pristine RuAl(110), ordered monolayer of the thiol C11H24S (R-SH → RS* + ½ H2, R = undecyl), 3.19 molecules per square nanometre, with 2 in the computational cell by rev-vdW-DF2 (remark: this kind of calculation missed its lab check; r2SCAN+rVV10's magnetism here may be an artefact; such changes were mostly too negative) -> work function change upon coating -1.04 eV